DFT results

formula & space group & system & method & shortest Sn–O bond length, q = +1 [Å] & off-centre displacement of the Sn atom at charge +1 [Å] \\
\hline
ferroelectric LiTaO3 & R3c & Sn on Ta's site & HSE06 & 1.99 & 0.13 \\